First-principles data

- Co₅CuPt₂ (space group P3m1): LDA net spin moment 1.08 μ_B/atom
- MnCoSb4 (space group P2/m), +2% uniaxial strain along [100]: PBEsol net spin moment 0.30 μ_B/atom
- Cr₄FeMgO₈ (space group Imm2): PBE+U net spin moment 0.29 μ_B/atom
- Mn2GaAlPb2 (space group P4mm): r²SCAN net spin moment 1.19 μ_B/atom